| Crystal | Case | Method | Remark | Enthalpy relative to the separated reactants at 298 K [kJ mol⁻¹] |
|---|---|---|---|---|
| gas-phase reactant complex for Mo(CO)5 + Si(OH)2(OSiH3)2 → MoH(OSi(OH)(OSiH3)2)(CO)5 | singlet; second reactant: a molecular model of a geminal silanol; surface modeled: silica | PBE0-D3(BJ)//ωB97X-D3(BJ) | not checked against measurements | -91.5 |
| an intermediate of the gas-phase silylation RhCl(CO)2 + SiH2Cl2 → Rh(SiHCl2)(CO)2 + HCl | singlet, whose only reacting bonds are the old Rh-Cl and the new Rh-Si | ωB97M-V//ωB97X-D3(BJ) | not checked against measurements | -96.1 |
| intermediate of the gas-phase abstraction MoO2I2 + CH3 → MoO2I + CH3I | doublet, with both the old and the new bonds | PBE0-D3(BJ)//ωB97X-D3(BJ) | not checked against measurements | -40.9 |
| pre-reaction complex of the gas-phase reaction HfI4 + HOSiH2OSiH2OH → Hf(OSiH2OSiH2OH)I3 + HI | singlet; second reactant: a molecular model of a pair of neighbouring silanols; surface modeled: silica | PW6B95-D3(BJ)//ωB97X-D3(BJ) | not checked against measurements | -119.7 |